CaZrIr2 in P4/mmm, (110) surface, 9.1 Å film | DFT (LDA) (remark: doubtful: it includes the strain energy of another functional's geometry) | surface energy per unit area: 2.04 J/m²
Zr2Ti2CrN5 in I4/mmm, (110) surface, 6.6 Å film | BLYP (remark: doubtful: it includes the strain energy of another functional's geometry) | surface energy per unit area: 0.87 J/m²
Li2ZnSi in F-43m, (110) surface plane, 8.5 Å thick film | DFT (LDA) (remark: doubtful: it includes the strain energy of another functional's geometry) | surface energy per unit area: 0.94 J/m²
Sc6Sn2O in Fm-3m, (111) surface, 15.3 Å film | DFT-PBEsol | surface energy per unit area: 1.28 J/m²
Sr3Au2Sn2 in C2/m, (001) surface plane, 15.1 Å thick film | PET-OMat-S (machine-learned potential) | surface energy per unit area: 0.57 J/m²
PrFe2Si2 in I4/mmm, (101) surface plane, 7.3 Å thick film | DFT-PBEsol | surface energy per unit area: 2.44 J/m²
TaCuZn2 in P4mm, (110) surface plane, 4.0 Å thick film | PET-OMat-S (machine-learned potential) | surface energy per unit area: 1.45 J/m²
ZrIrP in Pnma, (100) surface plane, 6.5 Å thick film | DFT-PBEsol | surface energy per unit area: 2.61 J/m²
NaIrS2 in P-3m1, (10-10) surface plane, 9.4 Å thick film | vdW-DF3-opt2 | surface energy per unit area: 1.02 J/m²
RbK5P2 in P3m1, (11-20) surface plane, 8.5 Å thick film | vdW-DF-cx (remark: doubtful: it includes the strain energy of another functional's geometry) | surface energy per unit area: 0.41 J/m²
Ta4Mo3 in C2/m, (001) surface plane, 14.1 Å thick film | MACE-MPA-0 (machine-learned potential) | surface energy per unit area: 3.11 J/m²
Au2Cu2Sn in P4/mbm, (100) surface plane, 3.5 Å thick film | DFT-HSE06 (remark: doubtful: it includes the strain energy of another functional's geometry) | surface energy per unit area: 0.90 J/m²
Ir2Rh in I4/mmm, (001) surface, 11.4 Å film | DFT-r2SCAN | surface energy per unit area: 3.18 J/m²
SrO3 in Aea2, (100) surface plane, 17.6 Å thick film | DFT (LDA) (remark: doubtful: it includes the strain energy of another functional's geometry) | surface energy per unit area: 0.61 J/m²
PdAuSb2 in P-3m1, (10-10) surface plane, 3.7 Å thick film | LDA+SOC | surface energy per unit area: 0.59 J/m²
La2NiTiO6 in R-3, (11-20) surface, 11.1 Å film | DFT-r2SCAN (remark: not the ground state) | surface energy per unit area: 1.17 J/m²
BaAgF5 in P-1, (010) surface plane, 13.5 Å thick film | HISS (remark: doubtful: it includes the strain energy of another functional's geometry) | surface energy per unit area: 0.37 J/m²
VSiSb in P4/nmm, (100) surface plane, 8.8 Å thick film | r2SCAN+rVV10 | surface energy per unit area: 1.76 J/m²
Ti4WRu3 in P4/mmm, (110) surface plane, 6.5 Å thick film | DFT-r2SCAN | surface energy per unit area: 2.86 J/m²
V3Mo2Ru in P4/mmm, (110) surface, 6.4 Å film | DFT-HSE06 (remark: doubtful: it includes the strain energy of another functional's geometry) | surface energy per unit area: 3.22 J/m²
MnPdP in P4/nmm, (100) surface plane, 7.3 Å thick film | DFT-HSE06 (remark: doubtful: it includes the strain energy of another functional's geometry) | surface energy per unit area: 0.41 J/m²
SrOs2O6 in P-31m, (10-11) surface plane, 3.4 Å thick film | vdW-DF3-opt2 (remark: doubtful: it includes the strain energy of another functional's geometry) | surface energy per unit area: 0.83 J/m²
BaMgAuAg in R3m, (11-20) surface plane, 7.1 Å thick film | PET-MAD-S 1.6 (machine-learned potential) | surface energy per unit area: 0.69 J/m²
Zr2TaRh in P4/mmm, (110) surface plane, 9.3 Å thick film | DFT-PBEsol | surface energy per unit area: 2.01 J/m²